{"formula": "RbCl2", "sg": "I4/mmm", "case": "F substituting for Cl (6-fold site), 1 in 20", "xc": "r2SCAN+rVV10", "calculated widest band gap in the vicinity of the Fermi level [eV]": 2.591, "calculated E_LUMO − E_HOMO [eV]": 2.591}